r2SCAN+SOC predicts that a (110)-oriented surface of Ta$_{3}$Nb$_{4}$ (space group I4/mmm) (9.3-Å-thick slab) has a mean density of states in a window of roughly ±0.2 eV centred on E$_{F}$ of 1.329 states/eV per atom.

r2SCAN gives Fr$_{2}$NbBr$_{6}$ (space group Fm$\bar{3}$m) a mean density of states in a window of roughly ±0.2 eV centred on E$_{F}$ of 1.313 states/eV per atom.

HISS predicts that WP2 (space group Cmc21) has a mean density of states in a window of roughly ±0.2 eV centred on E$_{F}$ of 0.132 states/eV per atom.

TASK predicts that PdAg3 (space group Pmmn) has a mean density of states in a window of roughly ±0.2 eV centred on E$_{F}$ of 0.223 states/eV per atom.

r2SCAN+rVV10 gives the (11-20) surface of FeCoNi2 (space group P-3m1) (4.9 Å film) a mean density of states in a window of roughly ±0.2 eV centred on E$_{F}$ of 0.947 states/eV per atom, a spin polarization around the Fermi energy of -66.83 % and a largest atomic spin magnetic moment of 3.281 μ_B.

GAM predicts that a (110)-oriented surface of TiNbVSn (space group F$\bar{4}$3m) (9.1-Å-thick slab) (remark: doubtful) has a mean density of states in a window of roughly ±0.2 eV centred on E$_{F}$ of 0.795 states/eV per atom, a spin polarization around the Fermi energy of -26.69 % and a largest atomic spin magnetic moment of 2.039 μ_B.

PBEsol predicts that the (010) surface of Sc6Sb3AsSe2 (space group C2/m) (17.7 Å film) has a mean density of states in a window of roughly ±0.2 eV centred on E$_{F}$ of 0.410 states/eV per atom.

vdW-DF3-opt2 predicts that a (11$\bar{2}$0)-oriented surface of PdWP$_{2}$ (space group P6$_{3}$/mmc) (8.5-Å-thick slab) has a mean density of states in a window of roughly ±0.2 eV centred on E$_{F}$ of 0.486 states/eV per atom.

r2SCAN predicts that a (100)-oriented surface of YZnRhGe$_{2}$ (space group I$\bar{4}$m2) (8.0-Å-thick slab) has a mean density of states in a window of roughly ±0.2 eV centred on E$_{F}$ of 0.432 states/eV per atom.

HSE06 gives TiNi$_{2}$Cu (space group Pmmn) a mean density of states in a window of roughly ±0.2 eV centred on E$_{F}$ of 0.363 states/eV per atom.

AM05 gives the (10-10) surface of Ba2LaAg6 (space group P6/mmm) (7.2 Å film) (remark: doubtful) a mean density of states in a window of roughly ±0.2 eV centred on E$_{F}$ of 0.684 states/eV per atom.

HISS gives a (001) surface slab of WCr (≈12-Å-thick layer) a mean density of states in a window of roughly ±0.2 eV centred on E$_{F}$ of 0.615 states/eV per atom.

HSE06 predicts that a (110)-oriented surface of NbW$_{2}$Mo (space group Fm$\bar{3}$m) (11.2-Å-thick slab) has a mean density of states in a window of roughly ±0.2 eV centred on E$_{F}$ of 0.533 states/eV per atom.

HSE06 gives a (001)-oriented surface of ScNiP (space group Pnma) (14.0-Å-thick slab) a mean density of states in a window of roughly ±0.2 eV centred on E$_{F}$ of 0.269 states/eV per atom.

PBEsol gives a (001) film of CaRhSn2 (about 15 Å thick, with Ga for the outermost Sn) a mean density of states in a window of roughly ±0.2 eV centred on E$_{F}$ of 0.424 states/eV per atom.

r2SCAN predicts that a (100)-oriented surface of IrIn (space group C2/m) (17.4-Å-thick slab) (remark: doubtful: the cells may differ in a second way, such as a distortion that only some of them made, so their differences needn't come from the stated change) has a mean density of states in a window of roughly ±0.2 eV centred on E$_{F}$ of 0.690 states/eV per atom.